Simulation summary

Cl at the F position (ClF) (site 3 of 3) in SrCrF5 (space group C2/c, #15) (1 of 20 replaced) was studied in GGA-PBEsol, where its energy of substitution equals 2.3 eV.